DFT results

1. Ta2GaC MAX phase (P63/mmc), +2.4% biaxial strain in the (0001) plane: DFT (r2SCAN) volume 14.5 Å³ per atom
2. TiRh5 (Cmmm), pressure: 10 GPa: PET-MAD-S 1.6 (machine-learned potential) volume 13.4 Å³ per atom